Simulation summary

Crystal  System  Method  Remark  Result
K0.5Na0.5Nb0.5Sb0.5O3/PbHfxTi1−xO3 (x = 0.5) heterojunction on K0.5Na0.5Nb0.5Sb0.5O3(001)  -  a dielectric-dependent hybrid + SOC  this method failed a lab check: barrier for electrons  Ec(PbHf0.5Ti0.5O3) - Ec(K0.5Na0.5Nb0.5Sb0.5O3) -0.331 eV
Pa-3 PdSb2(100) on P63/mmc VP(10-10)  -  r²SCAN+rVV10  -  interfacial work of separation 1.21 J/m2; d_min (film–substrate) 2.54 angstrom; work function difference (PdSb2 minus VP) -0.04 eV
FeSi (100)/Ca4P2O (001)  -  r²SCAN+rVV10 with HSE06 band edges  -  Ev(FeSi) - Ev(Ca4P2O) 0.45 eV; Ec(FeSi) - Ec(Ca4P2O) -0.13 eV
LaSi on InAlP2(001)  -  r²SCAN with HSE06 band edges  this method failed a lab check: a barrier's change between two contacts on one III–V crystal; this method failed a lab check: a barrier's change between two nitrides or other such compounds on Si or Ge  Schottky barrier height for electrons 0.81 eV; Schottky barrier height for holes 1.42 eV
Mg2PN3 (100)/NiF2 (101) junction  -  r²SCAN+rVV10  -  interfacial work of separation 2.21 J/m2; d_min (film–substrate) 1.90 angstrom; interface dipole (ID) -2.76 eV
film of TiGa3 (112) on NiSi3P4 (100)  -  r²SCAN+rVV10 with HSE06 band edges  this method failed a lab check: a barrier's change between two metals on one substrate  Schottky barrier height for electrons 0.52 eV; Schottky barrier height for holes 0.40 eV
SrZrO3/KNbO3 on SrZrO3(001)  -  a dielectric-dependent hybrid + SOC  this method failed a lab check: barrier for electrons  Ec(KNbO3) - Ec(SrZrO3) -2.446 eV
6H-SiC (0001)–HfPt3 interface  -  r²SCAN  -  γ_int 1.58 J/m2
Sr on c-BN(110)  -  r²SCAN with HSE06 band edges  this method failed its lab check  Schottky barrier height for electrons 1.60 eV; Schottky barrier height for holes 4.18 eV
rhombohedral BaTiO3 (11-20)/Ba3As14 (010)  -  r²SCAN+rVV10 with HSE06 band edges  -  Ev(BaTiO3) - Ev(Ba3As14) -2.27 eV; Ec(BaTiO3) - Ec(Ba3As14) -0.36 eV
LaTaO4 (100)/Bi2MoO6 (100)  -  r²SCAN+rVV10 with HSE06 band edges  -  Ev(LaTaO4) - Ev(Bi2MoO6) 0.12 eV; Ec(LaTaO4) - Ec(Bi2MoO6) 2.07 eV
KxAg1−xTaO3 (x = 0.5)/LaAlxIn1−xO3 (x = 0.5) heterojunction on PbHf0.75Ti0.25O3(001)  -  a dielectric-dependent hybrid + SOC  -  Ev(K0.5Ag0.5TaO3) - Ev(LaAl0.5In0.5O3) 0.307 eV; calculated band gap of K0.5Ag0.5TaO3 3.520 eV; calculated band gap of LaAl0.5In0.5O3 5.924 eV
amorphous Hf0.5Si0.5O1.22N0.52 on 4H-SiC  -  dielectric-dependent PBE0  a learned potential made the glass  calculated Eg of the dielectric 5.487 eV
In0.125Al0.1875Ga0.6875As/GaAs1−xPx (x = 0.25) heterojunction on GaAs0.75P0.25(001)  -  HSE06 + SOC  -  Ec(GaAs0.75P0.25) - Ec(In0.125Al0.1875Ga0.6875As) 0.117 eV; Ev(In0.125Al0.1875Ga0.6875As) - Ev(GaAs0.75P0.25) 0.097 eV; calculated band gap of In0.125Al0.1875Ga0.6875As 1.422 eV; calculated band gap of GaAs0.75P0.25 1.636 eV
ZnSe (001)–NiGe interface  -  r²SCAN  -  γ_int 1.27 J/m2
P-4m2 InGaSb2(100) [zincblende (110)] on F-43m InSb(110)  -  r²SCAN+rVV10  not checked against measurements  Ev(InGaSb2) - Ev(InSb) 0.07 eV; Ec(InGaSb2) - Ec(InSb) 0.04 eV
Ge/Zn0.9375Cd0.0625Se on Ge(110)  -  HSE06 + SOC  this method failed a lab check: barrier for electrons  Ec(Zn0.9375Cd0.0625Se) - Ec(Ge) 0.015 eV
YB2 (11-20)/RbLaO2 (10-14) junction  -  r²SCAN+rVV10  this method failed a lab check: work of separation  interfacial work of separation 1.26 J/m2
P63/mmc Pm(0001) on P-3m1 SrMg2Sb2(0001)  -  r²SCAN+rVV10 with HSE06 band edges  this method failed a lab check: a barrier's change between two metals on one substrate; 4f levels left out  Schottky barrier height for electrons 0.38 eV; Schottky barrier height for holes 0.91 eV
LuNiSb (110)/Si (110) junction  -  r²SCAN+rVV10  -  interfacial work of separation 2.21 J/m2; d_min (film–substrate) 2.27 angstrom; interface dipole (ID) -1.19 eV
F interstitial at the NiSi2/Si interface with NiSi2(001) ∥ Si(001)  1.69 x 10^14 cm^-2  r²SCAN  another sort of site lies lower; an idealized interface; this method failed its lab check  electron barrier height 0.40 eV; barrier height for hole injection from the contact 0.38 eV
LaGaO3 (100)/SrTiO3 (110)  -  HSE  this method missed its lab check  Ev(LaGaO3) - Ev(SrTiO3) -0.23 eV; Ec(LaGaO3) - Ec(SrTiO3) 1.97 eV
In (101) in contact with MgB-terminated MgB2 (10−14) (aluminium diboride type)  -  r²SCAN+rVV10  -  interfacial work of separation 1.45 J/m2; work of adhesion (capped at twice the metal surface energy) 1.03 J/m2; contact angle 0 deg; interface spacing 1.74 angstrom
film of LaRu2 (100) on SrTe (100)  -  r²SCAN+rVV10 with HSE06 band edges  this method failed a lab check: a barrier's change between two metals on one substrate  Schottky barrier height for electrons 0.47 eV; Schottky barrier height for holes 1.73 eV